Calculated properties

* CaCu4Ga2 (#136), (310) surface plane: r2SCAN adsorption energy of whole N2 in r2SCAN -0.37 eV
* CoNi7Ge8 (#2), (-111) surface plane: r2SCAN adsorption energy of whole N2 in r2SCAN -0.60 eV